Calculated properties

Formula, Space group, Case, Theory, Remark, Result
gaseous ZrCp(NH2)3, -, name: triamido(cyclopentadienyl)zirconium, ωB97X-D3(BJ), -, θ_max(N–Zr–N) 113 deg
"hydrogen interstitial defect in a-In-Zn-O, In/Zn = 1/2", -, -, DFT-HSE06, a learned potential made the glass; not checked against measurements; the RPA puts such levels lower in energy, "sample-to-sample standard deviation of the transition level ε(+1/-1) between the lowest-energy sites of the respective charge states, with only the hydride counted at q = -1 0.09 eV"
gas-phase reaction Zr(MeCp)(OEt)3 → Zr(MeCp)(OEt)2 + OEt, -, -, CCSD(T)//PBE0-D3(BJ), not checked against measurements, DH_298 (bond dissociation enthalpy) 452.2 kJ mol⁻¹
"In-Ga-Zn oxide (amorphous, 5:1:3 metal atomic ratio)", -, "O atom (neighbours Ga at 1.85 Å (which has 4 O), Zn at 1.97 Å (4 O), In at 2.11 Å (5 O), Zn at 2.46 Å (3 O); 3.19 Å from the defect) at an O vacancy (charge 0; the missing O was bonded to 2 In and 2 Zn; nearest metals Zn at 1.7 Å, Zn at 1.8 Å, In at 2.4 Å, In at 2.7 Å and Zn at 2.7 Å), 1 eV broadening, energy scale calibrated to ZnO's measured peak", LAK with a full core hole on r2SCAN geometries, not checked against measurements; a learned potential made the glass, X-ray absorption cross section at the single peak of the oxygen K edge 1.13 Mb
amorphous SiO2 with 4.1×10¹⁴ OH/cm², -, "(1-ethyl-1,4-cyclohexadiene)(ethylbenzene)ruthenium adsorbed on a full inhibitor layer of (dimethylamino)trimethylsilane (bound by SiMe3(NMe2) + H* → SiC3H9* + C2H7N; 2.8 per nm²), 1.45 nm² cell", transition-state theory on HSE06-D3(BJ)//r2SCAN+rVV10, not checked against measurements; crowded by its periodic images; one patch of a glass that a learned potential made; the slab has a lower form; with estimated vibrations, log10 k_des (k_des in s⁻¹) for desorption of the intact molecule at 150 °C 11.9
bare amorphous InGaZnO4, -, "O atom (bonded to Ru, and to Ga of the surface) of intact adsorbed RuO4, coverage 0.86 per nm²", r2SCAN on r2SCAN+rVV10 geometries, "one small patch, and a learned potential made the glass", Bader charge on O in the ground state -0.67 e
fluorite CaF2, -, "Na_Ca, charge -1, atom: Ca with 8 F at 2.30 to 2.38 Å, 3.8 Å from the defect", HSE06 ΔSCF on r2SCAN geometries, "such values missed their lab check, which had only other elements", Ca 2p XPS chemical shift relative to the defect-free host -0.55 eV
amorphous ternary oxide containing indium and zinc in a mole ratio of 1 to 5, -, "O atom (bonded to 4 Zn; 3.21 Å from the defect) (the lower in coupling of 2 such) at an O vacancy (charge 0; the missing O was bonded to 4 Zn; nearest metals Zn at 1.7 Å, Zn at 1.9 Å, Zn at 2.1 Å, Zn at 2.8 Å and Zn at 2.9 Å)", DFT-r2SCAN, "such values missed their lab check; a learned potential made the glass; it may ionize in a larger cell; the sign means little, as η is near 1", C_Q(¹⁷O) -1.82 MHz; electric field gradient asymmetry parameter 0.96
reaction Al(iPr-amd)(CH3)2* → Al(iPr-amd)(CH3)* + CH3* on Al/Ni-terminated NiAl(110), -, "iPr-amd: N,N'-diisopropylacetamidinate", r2SCAN+rVV10//rev-vdW-DF2, this method puts whole depositions too far uphill, energy of reaction with all species adsorbed separately -0.68 eV
Cu, Fm-3m, "A step (close-packed, with a square microfacet) on the (111) surface, unreconstructed, one layer high, from the vicinal (112) surface with terraces 5.8 Å wide, for the Cu atom with 7 neighbours within 3.03 Å", DFT-PBEsol, -, outward displacement from the bulk position normal to the vicinal surface -0.13 Å; mean bond strain with respect to the bulk crystal -1.9 %; centre of gravity of the occupied d states referenced to the Fermi energy -2.41 eV
"In-Ga-Zn oxide (amorphous, 4:2:3 metal atomic ratio)", -, "Ga atom (bonded to 4 O; 2.83 Å from the defect) at interstitial H (charge -1; as a hydroxyl; nearest metals Zn at 2.6 Å, In at 2.6 Å, In at 2.7 Å, Ga at 2.8 Å and Ga at 3.1 Å)", DFT-r2SCAN, "not checked against measurements; a learned potential made the glass; it may ionize in a larger cell; metals trap two of the electrons, and in HSE06 such forms are almost never as stable as charge +1; without the cell's charged background, about 0.2 eV higher per unit of positive charge; with the core hole its sign may differ", initial-state gallium 1s core-electron binding energy minus its mean value in the film without defects -0.01 eV; initial-state chemical shift of the Ga 1s XPS binding energy from the same atom's defect-free value 0.11 eV
gaseous GeH2(thf), -, name: dihydrido(tetrahydrofuran)germanium, ωB97M-V without VV10//ωB97X-D3(BJ), -, dipole moment 4.71 D